Calculated properties

- otherwise clean Si₀.₅Ge₀.₅(001)-(2×1) coherently strained to Si (−2.0% strain), reaction CH2* → CH* + H* (decomposition of an adsorbed fragment; the group's H moves to a surface Si atom that is two bonds from its site) bridging the two atoms of one dimer (Si and Si), lateral cell area of 2.36 nm²: RPBE//r2SCAN+rVV10 (remark: r2SCAN+rVV10 missed its lab check on barriers; one random arrangement of the alloy) backward reaction barrier 1.44 eV
- near-interface Al-O bond (regular, non-defective) in SiO₂ on polar-face Al₀.₂₅Ga₀.₇₅N, 0.1 Å into the amorphous SiO2 from interface 1, the metal face, (0001), of Al0.25Ga0.75N against SiO2, total charge 0, reaction: Al-O + H2 → Al-H + H-O: DFT (r2SCAN) (remark: one path at one site in one model; not checked against measurements) activation energy for the reverse reaction, E_a,r 0.05 eV
- bare Ge(100) slab with p(2×2) dimer buckling, etch step COF2(g) → COF (on 1 Ge) + F (on 1 Ge) (COF2 breaking its C-F bond), 1.28 nm² slab model: RPBE//r2SCAN+rVV10 (remark: not checked against measurements; the path starts from an adduct; the saddle covers only a later part of the step; the saddle covers only part of the step) ΔE‡_rev 1.85 eV
- a-SiO₂ with 4.1 OH/nm², etch step (*O)2Si(OH)2 + HF(g) + NH3(g) → (*O)SiF(OH)2 + *OH + NH3(g) (HF breaking the Si-O back bond, with NH3 as the proton's relay), initial Si site coordination: 4 O at 1.60/1.63/1.64/1.64 Å, A_cell = 1.45 nm²: rev-vdW-DF2//r2SCAN+rVV10 (remark: r2SCAN+rVV10 missed its lab check on barriers; a higher saddle may lie on the way; one patch of a glass that a learned potential made; one site of one small amorphous model; the saddle covers only a later part of the step; the saddle covers only part of the step; the surface is metastable, as it has a lower form) barrier for the reverse step, starting from the adsorbed products 0.09 eV
- amorphous Si3N4 with 4.3 NH2 and 4.3 NH per nm², etch step (*N)2(*NH)Si(NH2) + HF(g) + HF(g) → (*N)2SiF(NH2)···*NH2 + HF(g) (HF adding across the Si-N back bond (to *NH), with a second HF as the proton's relay), at the Si that starts bonded to N at 1.71, N at 1.71, N at 1.81 and N at 1.85 Å, 1.16 nm² cell: RPBE//r2SCAN+rVV10 (remark: r2SCAN+rVV10 missed its lab check on barriers; a higher saddle may lie on the way; its edge-sharing tetrahedra may be unusually reactive; one patch of a glass that a learned potential made; one site of one small amorphous model; other bonds change too; the saddle covers only a later part of the step; the saddle covers only part of the step; the surface is metastable, as it has a lower form) ΔE‡_rev (adsorbed products → TS) 2.72 eV
- near-interface Ge dangling bond with two Si and one Ge back-bonds at SiO₂ on strain-relaxed Si₀.₅Ge₀.₅(001), 0.5 Å into the Si0.5Ge0.5 from interface 2, total charge 0, reaction: Ge-H + NH3 → Ge-NH2 + H2: r2SCAN+rVV10 (remark: one path at one site in one model; an end point may not be fully relaxed; not checked against measurements) activation energy for the reverse reaction, E_a,r 0.25 eV
- hydroxylated (110) face of rutile SnO₂ with 4.7 terminal OH and 4.7 bridging OH per nm², reaction O-Sn(tBu)(NMe2)2* + H2O → O-Sn(tBu)(NMe2)(OH)* + HNMe2 (co-reactant's ligand exchange; following O-H* + Sn(tBu)(NMe2)3 → O-Sn(tBu)(NMe2)2* + HNMe2; the grafted Sn is bonded to one O of the surface), lateral cell area of 1.29 nm²: rev-vdW-DF2//r2SCAN+rVV10 (remark: r2SCAN+rVV10 missed its lab check on barriers; a lower path may exist; other bonds change too; sensitive to the slab's thickness) ΔE‡_rev (adsorbed products) 0.56 eV, ΔE‡_overall, largest rise from any state to a subsequent one, desorption step included 0.46 eV
- germanium dangling bond with two Ge neighbors and one O neighbor, near the interface between Ge(001) and Al₂O₃, 0.9 Å into the Ge from interface 1, the upper (001) face of Ge against Al2O3, total charge 0, reaction: Ge• + HF → Ge-F + H: hybrid DFT (HSE06) (remark: one path at one site in one model; the released atom ends up bonded, not free; the products have a lower arrangement; not checked against measurements) activation energy for the reverse reaction, E_a,r 1.09 eV
- pristine β-Ga₂O₃(010), ligand transfer O* + NbCl5 → O-NbCl4* + Cl*, which hands Cl to a top Ga atom (originally bonded to 3 O), A = 1.37 nm² per surface cell: HSE06-D3(BJ)//r2SCAN+rVV10 (remark: not checked against measurements; a barrierless path may exist; a higher saddle may lie on the way; includes a rearrangement of the surface; the surface is metastable, as it has a lower form) backward reaction barrier 0.97 eV
- bare Nb(110), reaction WCl5 → WCl4* + Cl* (dissociative adsorption), 1.23 nm² cell: r2SCAN+rVV10 (remark: this method missed its lab check on barriers; other bonds change too) backward reaction barrier 0.88 eV
- clean GaAs(111)B-2×2, reaction H2S(g) → SH* + H* (dissociative adsorption) at two atoms of one trimer (bare As and bare As), 1.66 nm² cell: ωB97M-V//r2SCAN+rVV10 (remark: r2SCAN+rVV10 missed its lab check on barriers; other bonds change too) backward reaction barrier 0.49 eV
- uncovered monoclinic HfO₂(-111), reaction Sn(NMe2)4 → Sn(NMe2)3* + NMe2* (dissociative adsorption), lateral cell area of 1.31 nm²: rev-vdW-DF2//r2SCAN+rVV10 (remark: r2SCAN+rVV10 missed its lab check on barriers; a higher saddle may lie on the way; a lower path may exist; crowded by its periodic images; the saddle covers only a later part of the step; the saddle covers only part of the step) backward reaction barrier 0.06 eV
- InN(0001):H, reaction In(CH3)3(g) + H* → In(CH3)2* + CH4(g) (exchange with a surface group; the molecule's C atom bonds to the surface group's H atom, and the rest of the molecule stays on the surface) at a surface In atom, H-covered to 0.75 monolayer, 1.30 nm² periodic surface cell: RPBE//r2SCAN+rVV10 (remark: not checked against measurements; a carrier lies partly on the slab's underside; other bonds change too; the product isn't quite the equation's) ΔE‡_rev (adsorbed products) 1.77 eV
- dimer-reconstructed Si(100)-(2×1) surface with each dimer atom capped by one I, etch step F(g) → F (on its neighbour Si), with none of the surface's bonds parted (the first reaction of F• near the Si-Si dimer bond of (*Si)2(*SiI)SiI), A = 1.18 nm² per surface cell: r2SCAN+rVV10 (remark: this method missed its lab check on barriers; a barrierless path may exist; a higher saddle may lie on the way; another bond may react more easily; includes the strain of a crowded layer; its electronic state is in doubt; semilocal DFT tends to lower or remove radicals' barriers; the etchant has already bound at the start; the path was followed in a higher electronic state; the saddle covers only part of the step; the saddle may be that of another motion) backward reaction barrier 0.42 eV
- RuAl(110) with 1.0 Br per nm² on its terrace, etch step *Ru + *Br → RuBr(g) (the Ru is an adatom, and takes Br from the terrace), 1.00 nm² cell: r2SCAN+rVV10 (remark: not checked against measurements; its electronic state is in doubt; r2SCAN+rVV10's magnetism here may be an artefact) barrier for the reverse step, starting from the adsorbed products 0.22 eV
- regular O atom near the interface of Al2O3 on As-terminated In0.5Ga0.5As(001), 1.5 Å into the amorphous Al2O3 from interface 1, the upper As-terminated (001) face of In0.5Ga0.5As against Al2O3, total charge +1, reaction: H in a bond of the channel → H on the interface's O: hybrid DFT (HSE06) (remark: one path at one site in one model; an end point may not be fully relaxed; more than one step, with one saddle converged; not checked against measurements) activation energy for the reverse reaction, E_a,r 0.97 eV
- an O vacancy near the interface of SiO2 on the polar faces of GaN, 3.0 Å into the amorphous SiO2 from interface 1, the Ga face, (0001), of GaN against SiO2, total charge 0, reaction: among the atoms of Si-Si + a free H atom, a step that breaks Ga-O and forms Si-H: RPBE (remark: one path at one site in one model; a more direct path may be much lower; a doubtful saddle; no saddle lies above both ends; not checked against measurements) activation energy for the reverse reaction, E_a,r 0.57 eV